Simulation summary

- PdIn6 (space group #123): DFT (r2SCAN) real part of the dielectric function at 633 nm -33, imaginary relative permittivity (2nk) at 633 nm 16
- Ca2Pt2Si (space group Fdd2): DFT (r2SCAN) real part of the dielectric function at 633 nm -2.5, imaginary relative permittivity (2nk) at 633 nm 13